First-principles data

Crystal	Symmetry	Case	Method	Remark	Substitution energy E_sub [eV]
cubic CaAgZn₄	F-43m	scandium on the calcium site (Sc(Ca)), 1 in 4	optPBE-vdW	doubtful: it includes the strain energy of another functional's geometry	0.07
chalcopyrite-type ZnSnP₂	-	nitrogen on the phosphorus site (N(P)), 1 in 16	r²SCAN	-	1.29
HfTi4C2N3	R3m	Sn substituting for Ti (site 3 of 4), 1 in 16	GGA-PBEsol	-	6.27
orthorhombic NiCo₂Ge₂	Pmma	indium on the germanium site (In(Ge)) (9-fold site), 1 in 12	r2SCAN+SOC	-	0.82
NaCd4As3	R-3m	Bi substituting for Cd (4-fold site), 1 in 16	r2SCAN+D3(BJ)	-	1.50
tetragonal LaCu₂BiO₂Te₂	P4mm	tin on the bismuth site (Sn(Bi)), 1 in 4	PET-OMAD-S (machine-learned potential)	-	-0.36
orthorhombic Ba₂Pt₃CuGe₄	C222	aluminum on the platinum site (Al(Pt)) (4-fold site), 1 in 9	GGA-PBEsol	-	0.57
cubic MgScNiCu	F-43m	hafnium on the scandium site (Hf(Sc)), 1 in 8	MACE-MPA-0 (machine-learned potential)	-	0.07
tetragonal Nb₃Au₂	I4/mmm	cobalt on the gold site (Co(Au)), 1 in 10	HSE	-	1.49
cubic TiW₂Mn	F-43m	molybdenum on the manganese site (Mo(Mn)), 1 in 8	PET-OMat-S (machine-learned potential)	-	0.17
orthorhombic GaBNP	Pmc2₁	germanium on the boron site (Ge(B)), 1 in 8	r2SCAN+D3(BJ)	-	2.09
Sr3SiO5	I4/mcm	K substituting for Sr (8-fold site), 1 in 12	HSE	doubtful: it includes the strain energy of another functional's geometry	4.61
hexagonal Zr₅InPb₃	P6₃/mcm	germanium on the indium site (Ge(In)), 1 in 4	r²SCAN	-	-1.39
MgGa2	I4/mmm	In substituting for Mg, 1 in 9	LDA	doubtful: it includes the strain energy of another functional's geometry	0.42
tetragonal ordered Mg₀.₂₅Hg₀.₂₅Zn₀.₅Se	I-42m	iodine on the selenium site (I(Se)), 1 in 16	MACE-MPA-0+D3(BJ) (machine-learned potential)	-	0.30
tetragonal ordered Mg₀.₂Hg₀.₄Zn₀.₄Se	I-4m2	copper on the zinc site (Cu(Zn)), 1 in 10	MACE-MPA-0 (machine-learned potential)	-	1.07
rhombohedral ordered Mg₀.₂₅Cd₀.₂₅Hg₀.₅Te	R3m	zinc on the cadmium site (Zn(Cd)), 1 in 4	GGA-PBEsol	-	0.06
Pt7Cu	Fm-3m	Ga substituting for Cu, 1 in 4	r²SCAN	doubtful	-1.27
Zr5ZnSn3	P63/mcm	Ga substituting for Zn, 1 in 4	HSE	-	-0.96
cubic Li₃NbO₄	I-43m	vanadium on the niobium site, 1 in 4	HSE	doubtful: it includes the strain energy of another functional's geometry	1.43
rhombohedral CoPdGe₄	R-3m	gallium on the cobalt site (Ga(Co)), 1 in 4	r²SCAN	-	1.28
rhombohedral WSi₄C₅	R3m	tin on the silicon site (Sn(Si)) (site 4 of 4), 1 in 16	PET-MAD-S 1.6 (machine-learned potential)	doubtful: the cells may differ in a second way, such as a distortion that only some of them made, so their differences needn't come from the stated change	3.34
Y5Si3	P63/mcm	Al substituting for Si, 1 in 12	LDA	doubtful: it includes the strain energy of another functional's geometry	1.33
In4N2PAs	P-42m	S substituting for P, 1 in 4	SevenNet-0 (machine-learned potential)	-	-0.92